DFT results

r2SCAN run on Sr2TaNbO7 [Amm2] (remark: doubtful: the cell and its end members may not have kept one structure) finished: E_mix (ref. Sr2Ta2O7 and Sr2Nb2O7, both Cmcm) = 0.182 meV atom⁻¹
SevenNet-l3i5 (machine-learned potential) run on Sr4TaNb3O14 [Amm2] (remark: doubtful: the cell and its end members may not have kept one structure) finished: E_mix (ref. Sr2Ta2O7 and Sr2Nb2O7, both Cmcm) = -0.850 meV atom⁻¹